Computed values

Task: estimate the r2SCAN + transition-state theory result for H interstitial in amorphous In-Ga-O (In:Ga = 1:2) (180-atom sample no. 6) (remark: a learned potential made the glass; the activation energy is too high, to judge by measurements).
Answer: log₁₀(D / cm² s⁻¹) at 100 °C for E_F = E_CBM, including trapping at q = -1 -17.1, log₁₀(D / cm² s⁻¹) at 200 °C for E_F = E_CBM, including trapping at q = -1 -13.9, log₁₀(D / cm² s⁻¹) at 300 °C for E_F = E_CBM, including trapping at q = -1 -11.9 and log₁₀(D / cm² s⁻¹) at 400 °C for E_F = E_CBM, including trapping at q = -1 -10.4

Q: What does HSE06 (relaxed in HSE06) + transition-state theory with r2SCAN prefactors give for oxygen vacancy, low-density amorphous InGaZnO₄, 5.24 g/cc (168-atom sample no. 5) (remark: a learned potential made the glass; not checked against measurements; the highest saddle's energy is only estimated; corrected for the glass's own relaxation)?
A: The log₁₀(D / cm² s⁻¹) at 100 °C for E_F = E_CBM, including trapping at q = 0 is -28.3, the log₁₀(D / cm² s⁻¹) at 200 °C for E_F = E_CBM, including trapping at q = 0 is -22.3, the log₁₀(D / cm² s⁻¹) at 300 °C for E_F = E_CBM, including trapping at q = 0 is -18.3 and the log₁₀(D / cm² s⁻¹) at 400 °C for E_F = E_CBM, including trapping at q = 0 is -15.6.

Q: What does r2SCAN + transition-state theory give for interstitial H in amorphous In-Zn oxide (In:Zn = 1:3) (mean over samples) (remark: a learned potential made the glass; the activation energy is too high, to judge by measurements)?
A: The log₁₀(D / cm² s⁻¹) at 100 °C for E_F = E_CBM, including trapping at q = -1 is -18.7, the log₁₀(D / cm² s⁻¹) at 200 °C for E_F = E_CBM, including trapping at q = -1 is -15.0, the log₁₀(D / cm² s⁻¹) at 300 °C for E_F = E_CBM, including trapping at q = -1 is -12.5 and the log₁₀(D / cm² s⁻¹) at 400 °C for E_F = E_CBM, including trapping at q = -1 is -10.8.

Task: estimate the r2SCAN + transition-state theory result for an O vacancy in amorphous In-Zn oxide (In:Zn = 2:1) (168-atom sample no. 1) (remark: a learned potential made the glass; not checked against measurements).
Answer: log10 of the defect diffusion coefficient in cm²/s for charge state +2 at 100 °C -11.4, log10 of the defect diffusion coefficient in cm²/s for charge state +2 at 200 °C -9.1, log10 of the defect diffusion coefficient in cm²/s for charge state +2 at 300 °C -7.6 and log10 of the defect diffusion coefficient in cm²/s for charge state +2 at 400 °C -6.6

Task: estimate the r2SCAN + transition-state theory result for an O vacancy in amorphous In-Ga-Zn oxide (In:Ga:Zn = 3:1:2) (168-atom sample no. 6) (remark: a learned potential made the glass; not checked against measurements; corrected for the glass's own relaxation; a lower path may be missing).
Answer: log₁₀(D / cm² s⁻¹) at 200 °C for E_F = E_CBM, including trapping at q = 0 -15.0

Q: What does HISS + transition-state theory with r2SCAN prefactors give for interstitial H in a non-crystalline In-Ga-Zn mixed oxide (In:Ga:Zn = 2:3:1 by moles of metal) (174-atom sample no. 8) (remark: a learned potential made the glass; the activation energy is too high, to judge by measurements)?
A: The log10 of the defect diffusion coefficient in cm²/s for charge state +1 at 100 °C is -20.9, the log10 of the defect diffusion coefficient in cm²/s for charge state +1 at 200 °C is -16.7, the log10 of the defect diffusion coefficient in cm²/s for charge state +1 at 300 °C is -14.0 and the log10 of the defect diffusion coefficient in cm²/s for charge state +1 at 400 °C is -12.1.

Task: estimate the DD-PBE0 + transition-state theory with r2SCAN prefactors result for interstitial H in amorphous In-Ga-Zn oxide (In:Ga:Zn = 1:2:1) (mean over samples) (remark: a learned potential made the glass; the activation energy is too high, to judge by measurements).
Answer: log10 of the defect diffusion coefficient in cm²/s for charge state +1 at 100 °C -19.1, log10 of the defect diffusion coefficient in cm²/s for charge state +1 at 200 °C -15.4, log10 of the defect diffusion coefficient in cm²/s for charge state +1 at 300 °C -12.9 and log10 of the defect diffusion coefficient in cm²/s for charge state +1 at 400 °C -11.2

Q: What does r2SCAN + transition-state theory give for an O vacancy in amorphous In-Ga oxide (In:Ga = 2:1) (180-atom sample no. 2) (remark: a learned potential made the glass; not checked against measurements; the highest saddle's energy is only estimated)?
A: The log10 of the defect diffusion coefficient in cm²/s for charge state +2 at 100 °C is -17.2, the log10 of the defect diffusion coefficient in cm²/s for charge state +2 at 200 °C is -13.8, the log10 of the defect diffusion coefficient in cm²/s for charge state +2 at 300 °C is -11.7 and the log10 of the defect diffusion coefficient in cm²/s for charge state +2 at 400 °C is -10.2.

Task: estimate the r2SCAN + transition-state theory result for H interstitial in amorphous Ga-Zn-O (Ga:Zn = 5:1) (174-atom sample no. 4) (remark: a learned potential made the glass; the activation energy is too high, to judge by measurements).
Answer: log10 of the defect diffusion coefficient in cm²/s for charge state +1 at 100 °C -21.5, log10 of the defect diffusion coefficient in cm²/s for charge state +1 at 200 °C -17.1, log10 of the defect diffusion coefficient in cm²/s for charge state +1 at 300 °C -14.2 and log10 of the defect diffusion coefficient in cm²/s for charge state +1 at 400 °C -12.2

Q: What does r2SCAN + transition-state theory give for interstitial H in amorphous Ga-Zn oxide (Ga:Zn = 1:2) (156-atom sample no. 6) (remark: a learned potential made the glass; the activation energy is too high, to judge by measurements; a lower path may be missing)?
A: The log10 of the defect diffusion coefficient in cm²/s for charge state +1 at 100 °C is -16.3, the log10 of the defect diffusion coefficient in cm²/s for charge state +1 at 200 °C is -13.0, the log10 of the defect diffusion coefficient in cm²/s for charge state +1 at 300 °C is -10.8 and the log10 of the defect diffusion coefficient in cm²/s for charge state +1 at 400 °C is -9.3.

Q: What does HSE06 + transition-state theory with r2SCAN prefactors give for oxygen vacancy in amorphous In–Ga–O (In:Ga = 3:1) (180-atom sample no. 3) (remark: a learned potential made the glass; not checked against measurements)?
A: The log₁₀(D / cm² s⁻¹) at 200 °C for E_F = E_CBM, including trapping at q = 0 is -14.9 and the log₁₀(D / cm² s⁻¹) at 300 °C for E_F = E_CBM, including trapping at q = 0 is -12.5.

Task: estimate the r2SCAN + transition-state theory result for interstitial H in a non-crystalline In-Ga-Zn mixed oxide (In:Ga:Zn = 2:1:1 by moles of metal) (mean over samples) (remark: a learned potential made the glass; the activation energy is too high, to judge by measurements).
Answer: log10 of the defect diffusion coefficient in cm²/s for charge state +1 at 100 °C -18.3, log10 of the defect diffusion coefficient in cm²/s for charge state +1 at 200 °C -14.7, log10 of the defect diffusion coefficient in cm²/s for charge state +1 at 300 °C -12.4 and log10 of the defect diffusion coefficient in cm²/s for charge state +1 at 400 °C -10.8

Task: estimate the HISS + transition-state theory with r2SCAN prefactors result for interstitial H in a non-crystalline In-Ga-Zn mixed oxide (In:Ga:Zn = 4:1:1 by moles of metal) (174-atom sample no. 7) (remark: a learned potential made the glass; the activation energy is too high, to judge by measurements; corrected for the glass's own relaxation).
Answer: log10 of the defect diffusion coefficient in cm²/s for charge state +1 at 100 °C -16.5, log10 of the defect diffusion coefficient in cm²/s for charge state +1 at 200 °C -13.3, log10 of the defect diffusion coefficient in cm²/s for charge state +1 at 300 °C -11.1 and log10 of the defect diffusion coefficient in cm²/s for charge state +1 at 400 °C -9.6

Q: What does r2SCAN + transition-state theory give for hydrogen interstitial in a-In₂O₃ (180-atom sample no. 7) (remark: a learned potential made the glass; the activation energy is too high, to judge by measurements)?
A: The log10 of the defect diffusion coefficient in cm²/s for charge state +1 at 100 °C is -21.4, the log10 of the defect diffusion coefficient in cm²/s for charge state +1 at 200 °C is -17.1, the log10 of the defect diffusion coefficient in cm²/s for charge state +1 at 300 °C is -14.3 and the log10 of the defect diffusion coefficient in cm²/s for charge state +1 at 400 °C is -12.3.

Task: estimate the DD-PBE0 + transition-state theory with r2SCAN prefactors result for oxygen vacancy in amorphous In–Zn–O (In:Zn = 1:1) (162-atom sample no. 2) (remark: a learned potential made the glass; not checked against measurements).
Answer: log₁₀(D / cm² s⁻¹) at 100 °C for E_F = E_CBM, including trapping at q = 0 -21.6, log₁₀(D / cm² s⁻¹) at 200 °C for E_F = E_CBM, including trapping at q = 0 -17.5, log₁₀(D / cm² s⁻¹) at 300 °C for E_F = E_CBM, including trapping at q = 0 -14.9 and log₁₀(D / cm² s⁻¹) at 400 °C for E_F = E_CBM, including trapping at q = 0 -13.0

Task: estimate the r2SCAN + transition-state theory result for interstitial H in a non-crystalline In-Ga-Zn mixed oxide (In:Ga:Zn = 4:2:3 by moles of metal) (168-atom sample no. 6) (remark: a learned potential made the glass; the activation energy is too high, to judge by measurements).
Answer: log10 of the defect diffusion coefficient in cm²/s for charge state +1 at 100 °C -17.6, log10 of the defect diffusion coefficient in cm²/s for charge state +1 at 200 °C -14.0, log10 of the defect diffusion coefficient in cm²/s for charge state +1 at 300 °C -11.8 and log10 of the defect diffusion coefficient in cm²/s for charge state +1 at 400 °C -10.2

Task: estimate the DD-PBE0 + transition-state theory with r2SCAN prefactors result for interstitial H in a non-crystalline In-Ga-Zn mixed oxide (In:Ga:Zn = 1:3:2 by moles of metal) (168-atom sample no. 7) (remark: a learned potential made the glass; the activation energy is too high, to judge by measurements).
Answer: log10 of the defect diffusion coefficient in cm²/s for charge state +1 at 100 °C -16.3, log10 of the defect diffusion coefficient in cm²/s for charge state +1 at 200 °C -13.2, log10 of the defect diffusion coefficient in cm²/s for charge state +1 at 300 °C -11.3 and log10 of the defect diffusion coefficient in cm²/s for charge state +1 at 400 °C -9.9

Task: estimate the HSE06 + transition-state theory with r2SCAN prefactors result for interstitial H in a non-crystalline In-Ga-Zn mixed oxide (In:Ga:Zn = 3:1:1 by moles of metal) (168-atom sample no. 8) (remark: a learned potential made the glass; the activation energy is too high, to judge by measurements).
Answer: log10 of the defect diffusion coefficient in cm²/s for charge state +1 at 100 °C -20.4, log10 of the defect diffusion coefficient in cm²/s for charge state +1 at 200 °C -16.2, log10 of the defect diffusion coefficient in cm²/s for charge state +1 at 300 °C -13.4 and log10 of the defect diffusion coefficient in cm²/s for charge state +1 at 400 °C -11.5

Task: estimate the r2SCAN + transition-state theory result for vacant O site in amorphous Ga₂O₃ (180-atom sample no. 4) (remark: a learned potential made the glass; not checked against measurements; corrected for the glass's own relaxation; a lower path may be missing).
Answer: log10 of the defect diffusion coefficient in cm²/s for charge state +2 at 100 °C -22.7, log10 of the defect diffusion coefficient in cm²/s for charge state +2 at 200 °C -18.3, log10 of the defect diffusion coefficient in cm²/s for charge state +2 at 300 °C -15.5 and log10 of the defect diffusion coefficient in cm²/s for charge state +2 at 400 °C -13.5

Task: estimate the DD-PBE0 + transition-state theory with r2SCAN prefactors result for interstitial H in a non-crystalline In-Ga-Zn mixed oxide (In:Ga:Zn = 2:2:1 by moles of metal) (168-atom sample no. 4) (remark: a learned potential made the glass; the activation energy is too high, to judge by measurements).
Answer: log10 of the defect diffusion coefficient in cm²/s for charge state +1 at 100 °C -18.4, log10 of the defect diffusion coefficient in cm²/s for charge state +1 at 200 °C -15.0, log10 of the defect diffusion coefficient in cm²/s for charge state +1 at 300 °C -12.8 and log10 of the defect diffusion coefficient in cm²/s for charge state +1 at 400 °C -11.3

Q: What does r2SCAN + transition-state theory give for oxygen vacancy in amorphous indium–gallium–zinc oxide (In:Ga:Zn atomic ratio 2:1:3) (162-atom sample no. 4) (remark: a learned potential made the glass; not checked against measurements; corrected for the glass's own relaxation)?
A: The log10 of the defect diffusion coefficient in cm²/s for charge state +2 at 100 °C is -20.3, the log10 of the defect diffusion coefficient in cm²/s for charge state +2 at 200 °C is -16.1, the log10 of the defect diffusion coefficient in cm²/s for charge state +2 at 300 °C is -13.4 and the log10 of the defect diffusion coefficient in cm²/s for charge state +2 at 400 °C is -11.6.

Task: estimate the HSE06 + transition-state theory with r2SCAN prefactors result for an O vacancy in amorphous In-Ga-Zn oxide (In:Ga:Zn = 1:1:4) (156-atom sample no. 5) (remark: a learned potential made the glass; not checked against measurements; corrected for the glass's own relaxation).
Answer: log₁₀(D / cm² s⁻¹) at 100 °C for E_F = E_CBM, including trapping at q = 0 -20.1, log₁₀(D / cm² s⁻¹) at 200 °C for E_F = E_CBM, including trapping at q = 0 -16.1, log₁₀(D / cm² s⁻¹) at 300 °C for E_F = E_CBM, including trapping at q = 0 -13.5 and log₁₀(D / cm² s⁻¹) at 400 °C for E_F = E_CBM, including trapping at q = 0 -11.7

Q: What does r2SCAN + transition-state theory give for oxygen vacancy in amorphous In–Zn–O (In:Zn = 1:2) (mean over samples) (remark: a learned potential made the glass; not checked against measurements)?
A: The log10 of the defect diffusion coefficient in cm²/s for charge state +2 at 100 °C is -17.3, the log10 of the defect diffusion coefficient in cm²/s for charge state +2 at 200 °C is -13.9, the log10 of the defect diffusion coefficient in cm²/s for charge state +2 at 300 °C is -11.8 and the log10 of the defect diffusion coefficient in cm²/s for charge state +2 at 400 °C is -10.3.

Q: What does HSE06 + transition-state theory with r2SCAN prefactors give for H interstitial in amorphous Ga-Zn-O (Ga:Zn = 2:1) (168-atom sample no. 3) (remark: a learned potential made the glass; the activation energy is too high, to judge by measurements)?
A: The log10 of the defect diffusion coefficient in cm²/s for charge state +1 at 100 °C is -19.0, the log10 of the defect diffusion coefficient in cm²/s for charge state +1 at 200 °C is -15.4, the log10 of the defect diffusion coefficient in cm²/s for charge state +1 at 300 °C is -13.0 and the log10 of the defect diffusion coefficient in cm²/s for charge state +1 at 400 °C is -11.3.